Simulation summary

According to r2SCAN, Ar at a Σ = 11 (332)[11̄0] symmetric tilt GB in body-centred cubic Mo (Mo substitutional site, 0.5 Å off the boundary plane, 1 solute/0.93 nm²) (remark: this method missed its lab check) has a solute binding energy relative to a substitutional site in bulk Mo, negative if bound of -1.16 eV.